alpha-Li2O, nonmagnetic calculation by r²SCAN → formation energy -2.0 eV atom⁻¹ [measured: Li2O (cubic, Fm-3m): formation enthalpy = -598.3 kJ/mol (298 K)]